DFT results

NiBi2Se [R-3m, rhombohedral] / r2SCAN / root-mean-square Fermi velocity 5.39 10⁵ m/s / ratio of the middle to the lowest plasma frequency 3.9
Sr3N [P63/mcm, hexagonal] / r2SCAN / root-mean-square Fermi velocity 4.29 10⁵ m/s / ratio of the highest to the middle plasma frequency in r2SCAN 1.2